DFT results

| Crystal | Space group | Method | Remark | Mixing enthalpy with respect to P-6m2 MoP and P-6m2 MoAs [meV per atom] |
|---|---|---|---|---|
| Mo3As2P | R32, no. 155 | DFT (LDA) | doubtful: it includes the strain energy of another functional's geometry | 18.29 |